Computed values

Calculations on gaseous RhI2 (name: rhodium diiodide) with ωB97M-V without VV10//ωB97X-D3(BJ) (remark: a ground state's spin is unsure) yield a μ of 0.00 D. With RPBE at r2SCAN's lattice, we obtain for a pair made of Be-site B and Be-site Li in alpha-beryllium monoxide (Cs-symmetric defect, net charge 0) a smallest bond length r(B–O) at the defect centre of 1.459 Å and an average distance between the defect Li atom and 4 neighboring O atoms of 1.808 Å. Calculations on the gas-phase reaction Hf(CH3O)(MeCp)2(CH3) + Si(NH2)4 → Hf(NHSi(NH2)3)(MeCp)2(CH3) + CH3OH (second reactant: a molecular model of an amino group; surface modeled: silicon nitride) with PW6B95-D3(BJ)//ωB97X-D3(BJ) (remark: not checked against measurements) yield an enthalpic barrier at 298 K from infinitely separated reactants along the singlet reaction path of 56.8 kJ mol⁻¹. With r2SCAN meta-GGA, we obtain for an O atom (bonded to 1 Ga and 3 Zn; 2.78 Å from the defect) at an O vacancy holding two H (charge 0; as two H on metals; the missing O was bonded to 1 In, 1 Ga and 1 Zn; nearest metals Ga at 2.2 Å, Zn at 2.2 Å, In at 2.3 Å, Zn at 3.3 Å and Zn at 3.5 Å) in amorphous phase of In-Ga-Zn-O with 1:3:6 cation stoichiometry (remark: such values missed their lab check; a learned potential made the glass) a ¹⁷O QCC (C_Q) of -0.89 MHz and an EFG tensor asymmetry of 0.57. With r2SCAN meta-GGA, we obtain for O interstitial near the amorphous Al2O3/amorphous InGaZnO4 interface (charge-dependent bonding (0: 2 Al + 1 O, -2: 3 Al), 5.0 Å within a-Al2O3 from interface 2) (remark: one site in one model; shallow levels aren't counted) a thermodynamically stable charge state with EF at the valence band maximum of amorphous InGaZnO4 of 0.00 e and a q(EF = E_CBM), a-InGaZnO4 of -2 e. With HSE06 on r2SCAN geometries, we obtain for an O atom (bonded to 1 Ga and 3 Zn; 2.87 Å from the defect) at an O vacancy holding two H (charge +2; as one H on metal and a hydroxyl; the missing O was bonded to 1 Ga and 3 Zn; nearest metals Ga at 1.9 Å, Zn at 1.9 Å, Zn at 2.1 Å, Zn at 2.8 Å and Zn at 3.3 Å) in amorphous ternary oxide containing gallium and zinc in a mole ratio of 1 to 2 (remark: such values missed their lab check; a learned potential made the glass) a ¹⁷O QCC (C_Q) of 3.71 MHz. Calculations on the reaction Ge2H6(g) + Cl* → GeH3* + GeH3Cl(g) (exchange with a surface group; the two bonds swap partners) at a surface Si atom that is rebonded to a step on chlorine-covered silicon (001)-2×1 surface containing rebonded SB steps (4.73 nm² slab cell) with transition-state theory on HSE06-D3(BJ)//r2SCAN+rVV10 with a ωB97M-V cluster correction (remark: not checked against measurements) yield a log k (base 10, s⁻¹) referenced to the adsorbed state, T = 800 °C of 1.4 and a log k (base 10, s⁻¹) referenced to the adsorbed state, T = 1000 °C of 3.1. Calculations on the reaction B-C + H2O → B-OH + H-C of one molecule with one B-C bond in amorphous SiBCN with 8% H (modelled as Si28B24N54C8H10) (at one 1.42 Å bond picked for a low transition state, with the attacked B bonded to 1 N and 1 C, and the leaving C to 1 B and 2 Si at angles of 117° and 125° to the bond) with r2SCAN+rVV10 (remark: this method missed its lab check on reaction energies; the glass is a bond-switching model; this glass's gap and easiest reactions may be those of defects; the molecule splits at another bond first; the attacked bond doesn't fully break) yield a change in Gibbs free energy on reaction at 1 bar per gaseous species and 25 °C of -1.55 eV, a change in Gibbs free energy on reaction at 1 bar per gaseous species and 400 °C of -0.92 eV and a change in Gibbs free energy on reaction at 1 bar per gaseous species and 900 °C of -0.10 eV. Calculations on the gas-phase dissociative electron attachment e⁻ + GaMe2(iPr) → GaMe(iPr) + CH3⁻ with CCSD(T)//ωB97X-D3(BJ) (remark: not checked against measurements) yield a reaction threshold energy from thermochemistry at 0 K of 3.18 eV. Calculations on the migration of a lattice Si atom into a neighboring V_Si site in vanadium disilicide (#180) (d = 2.47 Å, Δ(x, y, z) = (0.33, 0.16, 0.33) in fractional coordinates) with RPBE (remark: not checked against measurements) yield a saddle-point energy relative to the initial state of 0.69 eV. Calculations on the bound O–vacancy pair, with the vacancy on the C site, in tantalum(IV) carbide (#225) (O uptake from H2O with H2 evolution, at a site bordered by 6 Ta, counting the cost of creating the vacancy by moving one C to its elemental phase) with r2SCAN meta-GGA (remark: not checked against measurements) yield a heat of solution without zero-point correction of 0.03 eV and a solution energy E_sol including zero-point energy of -0.22 eV. Calculations on Cl on O's site in a stack of monoclinic HfO2(001) between TaN(001) electrodes (2.2 Å from the electrode's outer plane at interface 1, at a site bonded to 2 Hf + 1 Ta, 7.5×10¹³ per cm²) with HSE06 hybrid DFT (remark: one site in one model; only its sign was checked against measurements) yield a shift in electron barrier height (positive if the EWF increases) of -0.31 eV. Calculations on CH2NH2 adsorbed on Hf/N-terminated HfN(100) with rev-vdW-DF2 (remark: this method missed its lab check; the program warned about an electronic state) yield a formation energy taking CH4(g), NH3(g) and H2(g) as reference states of 0.11 eV. Calculations on a Ga atom (bonded to 5 O; 2.50 Å from the defect) at interstitial H (charge -1; as a hydroxyl; nearest metals Ga at 2.5 Å, Ga at 2.5 Å, Ga at 2.5 Å, In at 2.5 Å and Ga at 3.1 Å) in amorphous ternary oxide containing indium and gallium in a mole ratio of 1 to 1 with HSE06 on r2SCAN geometries (remark: such values missed their lab check; a learned potential made the glass; metals trap two of the electrons, and in HSE06 such forms are almost never as stable as charge +1; includes a lasting rearrangement of the glass) yield a ⁷¹Ga quadrupole coupling C_Q (eQV_zz/h) of 13.9 MHz. With optB88-vdW//r2SCAN+rVV10, we obtain for an inhibitor layer of octylphosphonic acid (bound by OctPO3H2 → PC8H18O3* + ½ H2) on clean Cu(111) (lateral cell area: 1.48 nm²) (remark: r2SCAN+rVV10 missed its lab check on layers' densities and losses) a ΔE_rxn per added molecule, 0 → 0.7 nm⁻² of -1.59 eV, a ΔE_rxn per added molecule, 0.7 → 1.3 nm⁻² of -2.55 eV, a ΔE_rxn per added molecule, 1.3 → 2 nm⁻² of -1.77 eV, a ΔE_rxn per added molecule, 2 → 2.7 nm⁻² of -1.87 eV, a ΔE_rxn per added molecule, 2.7 → 3.4 nm⁻² of -2.31 eV and a ΔE_rxn per added molecule, 3.4 → 4 nm⁻² of -2.97 eV. Calculations on CNH* dissociation to CN* + H* at the (10-15) surface of ruthenium with harmonic transition-state theory on optB88-vdW//rev-vdW-DF2 (remark: the same calculation in rev-vdW-DF2 missed its lab check on barriers) yield a log10 kf(200 °C) in s⁻¹ of 2.7, a log10 kf(300 °C) in s⁻¹ of 4.6, a log10 kf(400 °C) in s⁻¹ of 5.9 and a log10 of the site-normalized backward rate constant in s⁻¹ at unit coverages, 300 °C of 1.4. With ωB97M-V//ωB97X-D3(BJ), we obtain for the gas-phase ion-pair formation e⁻ + GeH3(iPr) → GeH2(iPr)⁺ + H⁻ + e⁻ (remark: not checked against measurements) a reaction threshold energy from thermochemistry at 0 K of 9.82 eV. Calculations on CHNH2* dissociation into NH2* and CH* on Mo(110) with rev-vdW-DF2 (remark: this method missed its lab check) yield an activation energy from the adsorbed reactant of 0.63 eV. Calculations on the gas-phase dissociative electron attachment e⁻ + Hdmap → dmap⁻ + H (parent molecule: 1-dimethylamino-2-propanol, dmap: 1-dimethylamino-2-propoxyl radical) with PBE0-D3(BJ)//ωB97X-D3(BJ) (remark: not checked against measurements) yield a reaction threshold energy from thermochemistry at 0 K of 2.58 eV. Calculations on the etch step (*O)2SiF(OH) + HF(g) + NH3(g) → (*O)SiF2(OH) + *OH + NH3(g) (HF breaking the Si-O back bond, with NH3 as the proton's relay) on amorphous SiO2 with 4.1 OH per nm² (at a site where one Si atom starts bonded to F at 1.59, O at 1.59, O at 1.61, O at 1.63 Å, 1.45 nm² cell) with RPBE//r2SCAN+rVV10 (remark: not checked against measurements; a better way to the gas may need less; one patch of a glass that a learned potential made; one site of one small amorphous model; the reference surface relaxed to a lower form; the surface is metastable, as it has a lower form) yield a reaction energy of the product desorption step of 0.36 eV. Calculations on the rubidium–osmium neutral-atom pair in isolation (lowest electronic state found, relative to the separated-atom limit) with scalar-relativistic MP2 (remark: not checked against measurements) yield an interatomic potential energy U(r) at r = 0.5 Å of 3286.7 eV, an interatomic potential energy U(r) at r = 0.6 Å of 1728.4 eV, an interatomic potential energy U(r) at r = 0.7 Å of 987.2 eV, an interatomic potential energy U(r) at r = 0.8 Å of 595.2 eV, an interatomic potential energy U(r) at r = 0.9 Å of 366.8 eV and an interatomic potential energy U(r) at r = 1 Å of 228.9 eV. Calculations on t-phase ZrO2 (P42/nmc) with 12.5% Tm (cation-site basis) and 3.12% compensating O vacancies (O-site basis) (zero stress, one Zr28Tm4O62 special quasirandom structure (SQS)) with HSE06 hybrid DFT (remark: the same calculation in r2SCAN+rVV10 missed its lab check) yield an average clamped static dielectric constant of 34.1, a lowest principal static dielectric constant at constant strain of 25.3, a middle eigenvalue of the static dielectric tensor at fixed strain of 36.8 and a highest principal static relative permittivity at constant strain of 40.3. With r2SCAN meta-GGA, we obtain for an extra Ru in BPSG doped at 3 B and 2 P per 14 Si (charge state q = 0, arithmetic mean over cells) (remark: not checked against measurements; the glass is a bond-switching model) a migration energy barrier to a distance of 10 Å, referenced to the lowest site of 1.84 eV. Calculations on CH3C(C)CH* dissociation to CH3C(C)C* + H* at the (111) surface of nickel with rev-vdW-DF2 yield a dTS(C-H), breaking bond of 1.79 Å, a magnitude of the imaginary vibrational wavenumber at the saddle point, slab kept rigid of 717 cm⁻¹, a net Bader charge of the adsorbate at the transition state of -0.77 e and a ZPE difference between transition state and initial state of -0.13 eV.